Calculated properties

- YScInN3 (space group P3m1): SG4 lowest optical phonon at the zone centre (negative if imaginary) 106.5 cm⁻¹, mean electronic relative permittivity 9.424, long-wavelength refractive index (mean over directions) 3.070
- trigonal ordered Mg0.375Hg0.125Zn0.5S (space group P3m1): LDA+U calculated band gap 1.1 eV
- tetragonal RbFeIrAs2 (space group I-4m2): r²SCAN highest zone-centre vibration of the computed cell 275.0 cm⁻¹, largest spin moment on one atom 1.985 μB, energy of mixing from RbIr2As2 and RbFe2As2 in the I4/mmm structure 12.52 meV/atom
- monoclinic NbMoNi4Si6 (space group Pm): r²SCAN density of states within about 0.4 eV of the Fermi level 0.380 states/eV per atom, highest zone-centre vibration of the computed cell 391.2 cm⁻¹
- Ti2Pd2GeSi (space group R3m), -1.2% biaxial strain in the (0001) plane: mBJ calculated band gap 0.7 eV
- NaCu2AsTe4 (space group I-42m): HSE calculated smallest direct gap 1.109 eV, hole mass (harmonic mean over directions) 0.549 m_e
- orthorhombic Li5NBr2 (space group Immm): HSE (remark: doubtful: it includes the strain energy of another functional's geometry) formation energy -1.1 eV/atom
- SrYCuS3 (space group Cmcm): HSE calculated smallest direct gap 2.514 eV
- rhombohedral Ga5N3Sb2 (space group R3m): HISS volume 17 Å³/atom
- tetragonal ordered Mg0.5Hg0.5S (space group I4_1/amd): MACE-MPA-0 (machine-learned potential) (remark: without LO-TO splitting) highest zone-center phonon frequency 236 cm-1
- trigonal SrSbBiO6 (space group P312), under uniaxial strain of +3% in the [11-20] direction: GGA-PBEsol volume 15 Å³/atom
- orthorhombic InGa2NAs2 (space group Imm2): HSE volume 20 Å³/atom
- tetragonal TiNb2CN2 (space group I4/mmm): PET-MAD-S 1.6 (machine-learned potential) volume 11 Å³/atom
- rhombohedral In3Al2N3Sb2 (space group R3m): DFT-LDA (remark: doubtful: it includes the strain energy of another functional's geometry) formation energy -0.3 eV/atom
- Pb4ZnSe2Te3 (space group R3m): GGA-PBEsol volume 29 Å³/atom
- tetragonal ordered Rb0.5K0.5CaAs (space group P4mm): rSCAN calculated band gap 1.7 eV
- rhombohedral RaSrSe2 (space group R-3m): r²SCAN calculated band gap 2.6 eV
- trigonal HgCd5Se2Te4 (space group P3m1): PET-OMat-S (machine-learned potential) lowest optical phonon at the zone centre (negative if imaginary) 17.89 cm⁻¹, mean lattice thermal conductivity at 300 K 1.551 W/(m K), lattice thermal conductivity across the c axis at 300 K 1.601 W/(m K), lattice thermal conductivity along the c axis at 300 K 1.450 W/(m K), mean lattice thermal conductivity at 300 K with a single isotope of each element 1.562 W/(m K)
- LiScC (space group F-43m): DFT-LDA elastic constant C44 50.19 GPa, Poisson's ratio (Hill average) 0.254, longitudinal speed of sound in a polycrystal 8.463 km/s, transverse speed of sound in a polycrystal 4.859 km/s, elastic Debye temperature 704.9 K
- rhombohedral ordered SnS0.25Se0.25Te0.5 (space group R3m), (11-20) plane strained biaxially by +3.6%, remaining dimensions unchanged: GGA-PBEsol (remark: doubtful: the cells may differ in a second way, such as a distortion that only some of them made, so their differences needn't come from the stated change) lowest optical phonon at the zone centre (negative if imaginary) 39.36 cm⁻¹
- orthorhombic Sr2HfO4 (space group Pbam), biaxially strained by -1.5% in the (001) plane: PET-OMat-S (machine-learned potential) volume 15 Å³/atom
- monoclinic ordered Ga0.25Al0.75As0.5P0.25Sb0.25 (space group Cm): r2SCAN+rVV10 calculated smallest direct gap 0.884 eV
- NiCu4 (space group I4/m), -1.2% biaxial strain in the (001) plane: GGA-PBEsol density of states within about 0.2 eV of the Fermi level 0.425 states/eV per atom, energy relative to the unstrained cell 1.689 meV/atom, mean in-plane stress, positive in tension -2.209 GPa
- tetragonal Sc2SbSe (space group P4/mmm): GGA-PBEsol elastic Debye temperature 339.2 K